DFT results

Calculations on an S atom (bonded to 2 C, and to Hf of the surface) of intact adsorbed thiophene on hydroxylated m-HfO₂(-111) slab with 2.3 singly coordinated and 2.3 bridge-bonded OH groups per nm² of surface (surface concentration Γ = 0.76 nm⁻²) with PBEsol ΔSCF on r²SCAN+rVV10 geometries (remark: its lab check passed, but had no case like this) yield a binding energy Eb of the sulfur 2p3/2 level with respect to the vacuum level of the surface without adsorbates (calibrated to one measured line) of 169.38 eV.